First-principles data

Q: What does DFT-r2SCAN give for a Ga atom (bonded to 4 O; 3.01 Å from the defect) at an O vacancy (charge +2; the missing O was bonded to 2 In and 1 Ga; nearest metals In at 2.3 Å, In at 2.5 Å, Ga at 3.0 Å, In at 3.2 Å and Ga at 3.4 Å) in amorphous InGaZnO4 (remark: such values missed their lab check; a learned potential made the glass)?
A: The ⁷¹Ga QCC (C_Q) is 27.6 MHz and the ηQ is 0.35.